With PBEsol, we obtain for the (001) surface of Pt1 Pu1 in #63 (slab thickness = 8.5 Å) an average nearest-neighbor distance of 2.826 Å, an extent of the slab's atomic coordinates along the surface normal of 6.314 Å and a min. internuclear distance of 2.804 Å.